Relaxed structures from a DFT study of Sc on Ga's site at the threading screw (c-type) dislocation in GaN (P63mc)

They can include metastable forms and reference structures, such as a clean host or a free molecule. Learned potentials proposed many of the starting structures, and made any amorphous part.

The defect in the dipole's cell (Ga335N336Sc), relaxed in r2SCAN:
672
Lattice="17.5781 -19.2567 2.5678 20.6375 19.2567 -2.5087 0 0 10.3674" pbc="T T T"
N 15.382 13.298 -1.388
N 16.967 10.534 -1.337
N 23.313 10.563 -1.306
N 24.896 13.328 -1.295
N 20.139 10.553 -1.243
N 18.548 13.312 -1.189
N 21.723 13.323 -1.163
N 23.293 16.093 -0.993
Ga 13.748 8.699 -0.913
Ga 26.521 8.729 -0.894
N 20.119 16.083 -0.95
Ga 15.347 11.451 -0.796
Ga 15.342 5.95 -0.655
Ga 24.921 5.989 -0.681
Ga 16.94 8.702 -0.681
Ga 23.329 8.728 -0.669
Ga 24.926 11.476 -0.736
Ga 20.134 8.719 -0.597
Ga 18.536 11.459 -0.618
Ga 21.731 11.47 -0.599
Ga 16.936 14.206 -0.572
Ga 18.538 5.964 -0.506
Ga 21.729 5.983 -0.511
Ga 20.128 14.212 -0.461
Ga 23.322 14.221 -0.512
N 4.249 3.241 -0.253
Ga 16.949 3.214 -0.323
Ga 20.139 3.226 -0.273
Ga 23.316 3.255 -0.34
Ga 18.521 16.955 -0.243
Ga 21.706 16.964 -0.228
Ga 12.195 0.462 0.021
Ga 15.381 0.467 -0.005
Ga 18.562 0.471 0.01
Ga 21.729 0.483 0.025
Ga 24.853 0.535 0.002
N 32.819 3.213 -0.012
N 7.495 3.231 0.059
N 9.263 0.388 0.234
Ga 2.634 2.288 0.228
Ga 23.379 -2.258 0.404
Ga 5.828 2.287 0.352
Ga 34.463 2.259 0.374
N 28.244 -3.163 0.513
Ga 13.823 -2.284 0.482
N 9.051 5.951 0.505
N 31.239 5.978 0.459
Ga 31.264 2.242 0.628
N 29.62 3.254 0.607
Ga 26.559 -2.222 0.655
N 10.619 8.706 0.701
N 29.657 8.732 0.727
Ga 24.979 -5.013 0.804
N 8.947 -3.146 0.773
N 10.738 3.215 0.809
Ga 32.873 5.017 0.836
N 7.43 -5.926 0.915
Ga 12.242 -5.024 0.905
Ga 10.633 -2.244 0.936
Ga 9.05 2.385 0.873
Ga 7.393 5.032 0.874
N 28.068 5.969 0.919
N 12.22 5.946 0.975
N 13.791 8.698 1.043
Ga 10.65 -7.77 1.135
Ga 26.567 -7.78 1.091
N 31.391 -3.174 1.15
N 26.486 8.732 1.062
Ga 28.15 -4.998 1.206
Ga 8.985 7.78 1.154
N 15.39 11.442 1.157
N 24.899 11.496 1.22
N 5.814 -3.165 1.312
N 26.514 3.173 1.335
Ga 29.726 5.043 1.298
N 15.369 5.921 1.302
N 24.905 5.955 1.275
N 16.962 8.688 1.273
N 23.314 8.721 1.285
N 18.552 11.466 1.336
Ga 9.062 -4.985 1.359
N 13.797 3.138 1.441
Ga 10.581 5.025 1.393
N 18.548 5.935 1.449
N 21.724 5.956 1.444
N 20.136 8.71 1.356
N 21.726 11.48 1.355
N 16.976 14.226 1.382
N 23.309 14.253 1.443
Ga 7.477 -7.771 1.492
Ga 29.738 -7.789 1.453
N 34.526 -3.174 1.516
Ga 29.749 -2.213 1.532
Ga 12.162 7.787 1.541
Ga 28.115 7.804 1.536
N 20.138 14.237 1.492
N 28.41 0.451 1.595
N 16.967 3.167 1.634
N 23.317 3.206 1.617
Ga 31.33 -5.041 1.689
N 7.162 -0.372 1.661
N 20.146 3.183 1.683
Ga 13.755 10.537 1.651
Ga 26.523 10.566 1.711
N 18.547 16.994 1.71
N 21.713 17.002 1.727
Ga 5.876 -5.031 1.781
N 1.027 -0.41 1.85
N 4.165 -0.391 1.803
Ga 28.194 2.343 1.776
Ga 26.533 5.055 1.809
Ga 15.345 7.783 1.842
Ga 24.932 7.811 1.844
Ga 15.369 13.257 1.842
Ga 7.396 -2.253 1.886
N 32.909 -0.384 1.859
N 36.077 -0.413 1.916
N 24.897 0.457 1.942
Ga 13.749 5.028 1.871
Ga 16.95 10.527 1.894
Ga 23.334 10.56 1.924
Ga 24.929 13.318 1.933
N 29.621 -0.271 2.013
N 12.247 0.29 1.977
N 15.408 0.395 1.951
N 18.577 0.419 1.966
N 21.749 0.428 1.981
Ga 18.543 7.792 1.998
Ga 21.735 7.81 2.001
Ga 20.139 10.549 1.987
Ga 18.542 13.288 2.04
Ga 32.913 -2.298 2.149
Ga 12.227 2.219 2.056
Ga 16.947 5.042 2.1
Ga 23.331 5.074 2.086
Ga 21.734 13.302 2.067
N 18.612 -16.022 2.246
Ga 4.25 -2.28 2.185
N 2.62 2.352 2.185
Ga 20.141 5.054 2.165
Ga 23.322 16.057 2.234
N 15.4 -16.03 2.297
N 17.013 -2.337 2.282
N 20.205 -2.326 2.27
Ga 8.804 0.343 2.308
Ga 15.377 2.288 2.32
Ga 24.916 2.336 2.279
N 34.444 2.34 2.335
N 5.805 2.38 2.301
Ga 20.128 16.042 2.278
N 13.834 -2.362 2.434
N 23.41 -2.315 2.362
Ga 18.558 2.301 2.401
Ga 21.743 2.312 2.4
N 17.002 -13.29 2.498
N 20.212 -13.284 2.509
N 18.612 -5.072 2.489
N 21.811 -5.061 2.544
N 13.792 -13.292 2.644
N 18.608 -10.549 2.605
N 17.01 -7.814 2.63
N 20.212 -7.806 2.62
N 15.417 -5.081 2.584
N 26.648 -2.31 2.645
Ga 2.603 0.462 2.586
Ga 5.717 0.474 2.582
N 31.231 2.41 2.616
N 23.425 -13.288 2.692
N 15.403 -10.554 2.679
N 21.815 -10.545 2.686
Ga 16.998 -0.454 2.703
Ga 20.169 -0.445 2.71
Ga 23.354 -0.419 2.74
Ga 34.496 0.439 2.683
Ga 31.402 0.534 2.664
Ga 37.661 0.453 2.662
Ga 17.018 -16.974 2.796
N 13.812 -7.816 2.791
N 23.413 -7.798 2.764
N 25.008 -5.044 2.758
Ga 13.841 -0.46 2.754
Sc 26.698 -0.263 2.782
N 8.963 2.269 2.828
N 7.422 5.061 2.827
N 32.844 5.074 2.793
N 12.202 -10.535 2.901
N 25.016 -10.549 2.921
N 12.231 -5.092 2.858
N 10.678 -2.422 2.896
N 26.602 -7.795 3.047
Ga 18.613 -3.202 2.983
Ga 21.802 -3.187 3.025
Ga 4.202 3.213 2.974
Ga 15.418 -14.229 3.118
Ga 18.608 -14.221 3.056
Ga 21.793 -14.22 3.146
N 10.609 -7.772 3.093
Ga 15.441 -3.211 3.068
Ga 10.715 -0.536 3.106
N 9.031 7.768 3.112
Ga 17.016 -11.472 3.233
Ga 20.202 -11.465 3.24
Ga 17.026 -5.962 3.205
Ga 20.207 -5.951 3.188
N 28.202 -5.061 3.164
Ga 25.009 -3.155 3.211
Ga 32.868 3.194 3.21
Ga 15.429 -8.722 3.339
Ga 18.613 -8.713 3.257
Ga 21.797 -8.706 3.327
Ga 23.39 -5.939 3.322
N 9.009 -4.992 3.32
Ga 7.377 3.18 3.271
N 29.622 5.007 3.262
Ga 13.827 -11.472 3.38
Ga 23.384 -11.466 3.405
N 7.433 -7.755 3.45
N 29.785 -7.798 3.41
Ga 13.852 -5.975 3.382
Ga 12.3 -3.242 3.363
N 10.626 4.971 3.355
Ga 24.974 -8.709 3.546
N 29.92 -2.479 3.479
N 12.204 7.753 3.499
N 28.067 7.788 3.493
Ga 12.239 -8.704 3.565
Ga 26.555 -5.947 3.621
N 31.415 -5.086 3.638
N 13.791 10.529 3.607
Ga 10.654 -11.462 3.671
Ga 10.654 -5.935 3.722
N 5.844 -4.981 3.739
Ga 28.181 -3.229 3.729
Ga 8.979 5.926 3.729
Ga 31.282 5.931 3.688
N 26.488 10.561 3.666
N 7.428 -2.172 3.845
N 27.907 2.164 3.772
N 13.795 4.986 3.829
N 26.461 5.024 3.766
N 15.376 7.764 3.798
N 24.897 7.797 3.798
N 16.967 10.534 3.847
N 15.382 13.299 3.794
Ga 9.063 -8.695 3.895
Ga 28.149 -8.712 3.877
Ga 29.594 3.17 3.86
Ga 10.572 8.7 3.928
N 20.139 10.552 3.941
N 23.314 10.56 3.878
N 24.896 13.327 3.889
Ga 29.748 -5.968 4.043
Ga 9.079 -3.166 3.978
N 12.241 2.176 4.001
Ga 10.565 3.138 4.002
N 23.304 5.036 4.04
N 18.553 7.78 3.951
N 21.725 7.795 3.954
Ga 29.7 8.714 3.954
N 18.547 13.313 3.995
N 21.722 13.323 4.021
Ga 7.478 -5.931 4.142
N 32.984 -2.266 4.097
N 4.254 -2.233 4.141
Ga 29.721 -0.685 4.079
N 16.965 5.012 4.054
N 20.138 5.027 4.118
Ga 28.102 5.963 4.147
N 24.867 2.262 4.242
Ga 12.153 5.932 4.202
N 20.116 16.084 4.234
N 23.293 16.092 4.19
N 15.38 2.247 4.274
Ga 13.749 8.699 4.271
Ga 26.521 8.724 4.29
Ga 31.387 -3.302 4.395
N 18.555 2.265 4.355
N 21.723 2.274 4.354
Ga 15.347 11.451 4.387
Ga 24.926 11.474 4.448
Ga 5.896 -3.176 4.537
N 2.644 0.502 4.539
N 5.848 0.536 4.515
Ga 15.342 5.95 4.529
Ga 24.923 5.979 4.504
Ga 16.941 8.702 4.503
Ga 23.33 8.725 4.515
N 31.297 0.406 4.627
N 34.49 0.48 4.637
N 37.672 0.491 4.617
Ga 26.501 3.228 4.562
Ga 20.135 8.717 4.587
Ga 18.536 11.46 4.566
Ga 21.732 11.469 4.585
Ga 16.935 14.209 4.611
Ga 34.522 -3.229 4.743
N 13.774 -0.51 4.71
N 16.973 -0.492 4.658
N 20.152 -0.484 4.664
N 23.307 -0.483 4.7
Ga 13.741 3.2 4.663
Ga 18.539 5.964 4.678
Ga 21.731 5.977 4.674
Ga 20.128 14.212 4.722
Ga 23.322 14.221 4.672
N 17.006 -16.917 4.753
N 26.397 -0.54 4.846
Ga 23.322 3.236 4.845
N 18.598 -3.228 4.938
Ga 7.506 -0.403 4.9
N 4.248 3.241 4.931
Ga 16.95 3.213 4.861
Ga 20.14 3.225 4.911
Ga 18.518 16.956 4.94
N 18.604 -14.174 5.01
N 15.391 -3.234 5.024
N 21.802 -3.225 4.982
Ga 4.257 -0.449 5.037
Ga 28.015 0.44 5.034
Ga 21.705 16.964 4.956
N 15.403 -14.182 5.073
N 21.801 -14.166 5.1
N 20.211 -5.965 5.142
Ga 1.056 -0.461 5.079
Ga 32.885 -0.504 5.076
Ga 36.084 -0.475 5.143
N 10.463 -0.406 5.087
N 17.005 -11.443 5.187
N 20.208 -11.438 5.193
N 18.609 -8.704 5.21
N 17.004 -5.969 5.159
N 25.017 -3.227 5.174
Ga 12.195 0.461 5.205
Ga 15.381 0.467 5.179
Ga 18.562 0.47 5.194
Ga 21.73 0.481 5.207
Ga 24.872 0.489 5.219
N 7.495 3.23 5.242
N 32.805 3.207 5.172
N 13.802 -11.446 5.335
N 15.403 -8.707 5.293
N 21.815 -8.704 5.282
N 13.795 -5.965 5.338
N 23.418 -5.965 5.279
N 12.165 -3.208 5.326
N 23.411 -11.448 5.359
N 9.262 0.388 5.418
Ga 2.632 2.288 5.412
Ga 15.416 -16.061 5.524
Ga 18.602 -16.05 5.474
N 12.197 -8.706 5.521
N 25.016 -8.716 5.503
Ga 17.005 -2.285 5.51
Ga 20.192 -2.28 5.497
Ga 5.827 2.287 5.535
N 10.603 -11.473 5.629
N 26.621 -5.956 5.581
Ga 23.38 -2.271 5.581
Ga 34.456 2.259 5.556
N 31.226 5.959 5.644
Ga 17.01 -13.304 5.726
Ga 20.194 -13.296 5.738
N 10.59 -5.937 5.682
Ga 18.609 -5.036 5.718
N 28.248 -3.169 5.693
Ga 13.823 -2.284 5.666
N 9.051 5.951 5.689
Ga 18.606 -10.545 5.835
N 28.198 -8.726 5.834
Ga 15.424 -5.04 5.814
Ga 21.796 -5.03 5.773
Ga 31.248 2.237 5.81
N 29.563 3.196 5.801
Ga 13.829 -13.305 5.871
Ga 23.377 -13.301 5.918
Ga 15.422 -10.55 5.909
Ga 21.792 -10.543 5.915
N 9.019 -8.703 5.851
Ga 17.017 -7.793 5.86
Ga 20.203 -7.788 5.85
Ga 26.551 -2.255 5.862
N 10.619 8.704 5.885
N 29.654 8.727 5.91
Ga 13.831 -7.794 6.022
Ga 23.389 -7.787 5.992
N 29.793 -5.954 6
Ga 24.976 -5.022 5.984
N 8.947 -3.147 5.957
N 10.738 3.214 5.993
Ga 32.868 5.013 6.021
Ga 12.235 -10.551 6.129
Ga 24.978 -10.553 6.149
N 7.429 -5.927 6.099
Ga 12.242 -5.025 6.089
Ga 10.633 -2.245 6.12
Ga 9.049 2.385 6.056
Ga 7.393 5.032 6.057
N 28.06 5.961 6.101
N 12.22 5.945 6.159
N 13.792 8.697 6.227
N 26.485 8.729 6.246
Ga 10.649 -7.773 6.319
Ga 26.567 -7.783 6.274
N 31.385 -3.17 6.329
Ga 8.985 7.779 6.338
N 15.392 11.437 6.34
Ga 28.152 -5.003 6.387
N 24.9 11.495 6.403
Ga 9.062 -4.986 6.543
N 5.813 -3.165 6.496
N 26.493 3.167 6.522
Ga 29.708 5.016 6.472
N 15.37 5.92 6.485
N 24.902 5.953 6.459
N 16.964 8.686 6.457
N 20.137 8.707 6.54
N 23.314 8.72 6.469
N 18.553 11.464 6.519
N 21.726 11.48 6.539
Ga 29.739 -7.791 6.637
N 13.798 3.137 6.625
Ga 10.581 5.024 6.577
N 18.55 5.933 6.632
N 21.727 5.949 6.628
N 16.978 14.225 6.565
N 23.31 14.252 6.626
Ga 7.477 -7.773 6.676
N 34.52 -3.17 6.701
Ga 29.74 -2.226 6.73
Ga 12.162 7.787 6.724
Ga 28.114 7.799 6.719
N 20.139 14.236 6.676
N 7.161 -0.372 6.845
N 16.969 3.166 6.818
N 23.327 3.184 6.802
Ga 13.756 10.535 6.835
Ga 31.33 -5.038 6.871
N 20.149 3.179 6.867
Ga 26.523 10.564 6.894
N 18.55 16.994 6.894
N 21.715 17.002 6.91
Ga 5.876 -5.032 6.964
N 1.024 -0.41 7.034
N 4.164 -0.391 6.987
N 32.878 -0.372 7.047
N 28.281 0.35 6.954
Ga 28.128 2.299 7.025
Ga 26.528 5.052 6.99
Ga 15.346 7.782 7.026
Ga 24.93 7.808 7.027
Ga 15.373 13.251 7.027
Ga 7.396 -2.254 7.07
N 36.069 -0.411 7.1
N 15.41 0.395 7.135
N 18.583 0.418 7.15
Ga 13.749 5.027 7.055
Ga 16.952 10.525 7.078
Ga 23.334 10.559 7.107
Ga 24.929 13.317 7.116
N 29.584 -0.293 7.23
N 12.248 0.29 7.161
N 21.766 0.425 7.164
N 24.967 0.418 7.185
Ga 12.227 2.219 7.24
Ga 18.544 7.79 7.182
Ga 21.737 7.806 7.184
Ga 20.14 10.547 7.171
Ga 18.544 13.287 7.224
Ga 32.905 -2.292 7.333
Ga 16.947 5.041 7.284
Ga 20.142 5.051 7.349
Ga 23.334 5.061 7.267
Ga 21.735 13.301 7.25
N 18.61 -16.023 7.43
Ga 4.249 -2.28 7.368
N 2.619 2.352 7.368
Ga 23.323 16.057 7.417
N 15.395 -16.031 7.481
N 17.014 -2.338 7.465
N 20.206 -2.327 7.453
N 23.412 -2.326 7.541
Ga 8.804 0.342 7.491
Ga 15.378 2.288 7.504
Ga 24.932 2.32 7.477
N 34.444 2.344 7.516
N 5.804 2.38 7.485
Ga 20.13 16.041 7.462
N 13.835 -2.362 7.617
Ga 18.56 2.3 7.585
Ga 21.746 2.309 7.586
N 17 -13.291 7.681
N 20.211 -13.284 7.692
N 18.612 -5.072 7.673
N 21.81 -5.064 7.728
N 13.787 -13.296 7.828
N 18.607 -10.55 7.789
N 17.009 -7.815 7.813
N 20.212 -7.807 7.804
N 15.417 -5.082 7.768
N 26.647 -2.345 7.835
Ga 2.601 0.462 7.769
Ga 5.716 0.474 7.766
Ga 37.657 0.453 7.846
N 31.231 2.431 7.801
N 23.425 -13.289 7.876
N 15.401 -10.555 7.863
N 21.815 -10.546 7.87
N 23.413 -7.801 7.947
N 25.009 -5.051 7.941
Ga 13.842 -0.46 7.938
Ga 17.001 -0.454 7.887
Ga 20.176 -0.446 7.894
Ga 23.357 -0.436 7.93
Ga 34.485 0.442 7.864
Ga 31.376 0.552 7.873
Ga 17.015 -16.975 7.979
N 13.81 -7.818 7.975
N 12.23 -5.093 8.041
Ga 26.566 -0.436 7.985
N 8.963 2.269 8.012
N 7.422 5.061 8.011
N 32.849 5.081 7.976
N 25.016 -10.55 8.105
N 12.197 -10.542 8.085
N 10.678 -2.423 8.08
Ga 18.606 -14.222 8.239
N 26.601 -7.799 8.231
Ga 18.613 -3.202 8.167
Ga 21.801 -3.19 8.21
Ga 4.202 3.213 8.157
Ga 15.415 -14.23 8.301
Ga 21.793 -14.22 8.33
N 10.608 -7.774 8.277
N 28.2 -5.066 8.346
Ga 15.441 -3.212 8.251
Ga 10.715 -0.536 8.29
N 9.031 7.768 8.296
Ga 17.015 -11.473 8.417
Ga 20.201 -11.466 8.423
Ga 18.612 -8.714 8.441
Ga 17.026 -5.963 8.388
Ga 20.207 -5.952 8.372
Ga 24.995 -3.172 8.404
Ga 32.878 3.201 8.394
N 29.636 5.047 8.43
Ga 15.429 -8.723 8.522
Ga 21.796 -8.707 8.511
Ga 23.389 -5.943 8.507
N 9.009 -4.993 8.504
Ga 12.3 -3.242 8.546
Ga 7.377 3.18 8.454
N 10.626 4.972 8.539
Ga 13.825 -11.474 8.563
Ga 23.384 -11.467 8.589
N 7.433 -7.756 8.634
N 29.786 -7.8 8.594
Ga 13.852 -5.976 8.565
Ga 12.237 -8.708 8.748
Ga 24.974 -8.711 8.73
N 29.931 -2.515 8.668
N 12.203 7.754 8.683
N 28.068 7.798 8.676
Ga 26.556 -5.953 8.806
N 31.421 -5.097 8.82
N 13.79 10.529 8.791
N 26.488 10.565 8.85
Ga 10.648 -11.471 8.853
Ga 10.654 -5.936 8.906
N 5.845 -4.981 8.923
Ga 28.186 -3.24 8.922
N 26.463 5.047 8.946
Ga 8.978 5.926 8.913
Ga 31.293 5.952 8.868
N 7.429 -2.172 9.029
N 27.97 2.276 8.972
Ga 29.648 3.232 9.038
N 13.794 4.986 9.012
N 15.376 7.764 8.982
N 24.896 7.804 8.982
Ga 9.062 -8.698 9.078
Ga 28.149 -8.714 9.061
N 18.552 7.78 9.135
N 21.724 7.798 9.137
Ga 10.572 8.701 9.112
Ga 29.703 8.721 9.137
Ga 29.749 -5.97 9.226
Ga 9.079 -3.167 9.161
N 12.24 2.177 9.184
Ga 10.564 3.138 9.186
N 16.965 5.013 9.238
N 23.302 5.047 9.219
Ga 7.478 -5.932 9.325
N 32.989 -2.267 9.281
N 4.255 -2.233 9.324
Ga 29.745 -0.73 9.286
N 20.138 5.028 9.302
Ga 28.108 5.975 9.33
N 24.869 2.301 9.424
Ga 12.152 5.932 9.386
N 15.38 2.247 9.458
N 18.555 2.265 9.539
N 21.724 2.277 9.54
Ga 31.402 -3.318 9.584
Ga 5.896 -3.177 9.721
N 2.646 0.502 9.722
N 5.849 0.536 9.698
Ga 26.505 3.262 9.746
N 16.973 -0.491 9.841
N 20.151 -0.483 9.847
N 31.317 0.415 9.824
N 34.502 0.483 9.816
N 37.676 0.492 9.799
Ga 13.741 3.2 9.847
N 17.006 -16.917 9.936
Ga 34.526 -3.23 9.926
N 13.774 -0.509 9.893
N 23.303 -0.482 9.874
N 26.41 -0.444 9.955
Ga 28.056 0.535 10.048
N 18.599 -3.227 10.122
Ga 7.506 -0.403 10.083
N 18.604 -14.175 10.194
N 15.392 -3.233 10.208
N 21.806 -3.221 10.167
Ga 4.258 -0.449 10.22
N 15.405 -14.181 10.257
N 21.801 -14.166 10.283
N 17.005 -5.968 10.343
N 20.213 -5.963 10.326
Ga 1.059 -0.461 10.262
Ga 32.902 -0.503 10.259
Ga 36.09 -0.475 10.326
N 10.464 -0.406 10.27
N 17.006 -11.443 10.371
N 20.209 -11.437 10.377
N 18.61 -8.703 10.394
N 25.02 -3.209 10.363
N 13.805 -11.443 10.518
N 23.411 -11.447 10.543
N 15.405 -8.706 10.476
N 21.816 -8.702 10.466
N 13.796 -5.963 10.521
N 23.422 -5.96 10.463
N 12.166 -3.207 10.51
Ga 15.417 -16.06 10.707
Ga 18.602 -16.05 10.658
N 12.199 -8.701 10.704
N 25.017 -8.715 10.686
Ga 17.005 -2.284 10.694
Ga 20.192 -2.278 10.681
N 10.609 -11.458 10.809
N 26.62 -5.953 10.765
Ga 17.012 -13.303 10.91
Ga 20.194 -13.295 10.921
N 10.59 -5.935 10.865
Ga 18.61 -5.035 10.902
Ga 18.607 -10.545 11.019
N 9.02 -8.699 11.034
N 28.197 -8.725 11.018
Ga 17.018 -7.792 11.044
Ga 20.204 -7.787 11.034
Ga 15.425 -5.039 10.998
Ga 21.797 -5.027 10.957
Ga 13.833 -13.301 11.055
Ga 23.377 -13.301 11.102
Ga 15.424 -10.548 11.093
Ga 21.793 -10.541 11.099
Ga 13.833 -7.791 11.205
Ga 23.39 -7.783 11.176
N 29.791 -5.951 11.183
Ga 24.978 -10.552 11.333
Ga 12.239 -10.544 11.312
